Calculated properties

Crystal  Symmetry  Case  Functional  Result
CGaHf2  P6_3/mmc  In_Ga center, 1 in 8  HSE06  electronic DOS in a window of about ±0.4 eV centered on the Fermi energy 0.238 states/eV per atom
BaPdSr3  I4mm  -  PBEsol  electronic DOS in a window of about ±0.4 eV centered on the Fermi energy 0.773 states/eV per atom
Ca2AuCu3Ge4  P-4m2  Pt substituting for Au, 1 in 4  HSE06  electronic DOS in a window of about ±0.4 eV centered on the Fermi energy 0.316 states/eV per atom
LaIr2GeP  P4/nmm  -  r²SCAN+SOC  electronic DOS in a window of about ±0.4 eV centered on the Fermi energy 0.495 states/eV per atom
Co3Ni4  I4/mmm  Zn substituting for Co (next to 4 Co and 8 Ni), 6.67% Zn  r²SCAN+rVV10  electronic DOS in a window of about ±0.4 eV centered on the Fermi energy 0.944 states/eV per atom; degree of spin polarisation around EF -70.00 %; total spin magnetic moment of the cell 39.84 Bohr magnetons; largest local spin magnetic moment μ_spin 1.992 Bohr magnetons
Th2Zn17-type Co17Y2  -  -  r2SCAN  electronic DOS in a window of about ±0.4 eV centered on the Fermi energy 0.934 states/eV per atom; degree of spin polarisation around EF -68.45 %; largest local spin magnetic moment μ_spin 1.952 Bohr magnetons
WPd12In3  P4/mmm  -  optB86b-vdW  electronic DOS in a window of about ±0.4 eV centered on the Fermi energy 0.552 states/eV per atom
AlCoFeNi  F-43m  -  HSE06  electronic DOS in a window of about ±0.4 eV centered on the Fermi energy 0.306 states/eV per atom; degree of spin polarisation around EF -33.62 %; largest local spin magnetic moment μ_spin 3.489 Bohr magnetons